DFT results

| Formula | Symmetry | System | Theory | Result |
|---|---|---|---|---|
| hexagonal MoPt | P6̄m2 | - | HSE06 | lowest zone-center optical phonon frequency (negative if imaginary) 152.9 cm^-1 |
| tetragonal dizirconium silicide | I4/mcm | ε_biax = +0.8% in the (001) plane | HSE06 | lowest zone-center optical phonon frequency (negative if imaginary) 149.7 cm^-1 |
| tetragonal Be₄CdSSe₄ | I4̄m2 | - | PET-OMat-S (machine-learned potential) | lowest zone-center optical phonon frequency (negative if imaginary) 50.65 cm^-1 |
| tetragonal Mo₂Nb₂W | I4/mmm | - | PBEsol | lowest zone-center optical phonon frequency (negative if imaginary) 108.6 cm^-1; basal-plane ρe-ph at 300 K 4.652 μΩ cm; c-axis resistivity due to electron-phonon scattering at 300 K 5.869 μΩ cm; e-ph coupling constant 0.283; electron mean free path at 300 K 15.87 nm |
| tetragonal CoNb₂ | I4/mcm | ε_biax = -3% in the (110) plane | HSE06 | lowest zone-center optical phonon frequency (negative if imaginary) 103.1 cm^-1 |
| tetragonal Cd₂Cl₂F₄InTl | I4mm | at a pressure of 1 GPa | PBEsol | lowest zone-center optical phonon frequency (negative if imaginary) 44.65 cm^-1 |
| tetragonal HfIr₂Sc | P4/mmm | - | SevenNet-l3i5 (machine-learned potential) | lowest zone-center optical phonon frequency (negative if imaginary) 75.74 cm^-1 |
| orthorhombic PtW | Amm2 | - | HSE06 | lowest zone-center optical phonon frequency (negative if imaginary) 118.8 cm^-1 |